| Crystal | Symmetry | Case | Method | Remark | Lowest resonant phonon-scattering frequency, sharp or broad, from the scattering phase shifts [THz] |
|---|---|---|---|---|---|
| 4H-SiC | P63mc | Se on C's site, 4H polytype, hexagonal (h) C site, charge +2 | HSE06 (partly with r²SCAN force constants) + T-matrix | not checked against measurements; the defect's scattering is probably a little low; a charged defect's resonance can depend on the cell's size | 5.4 |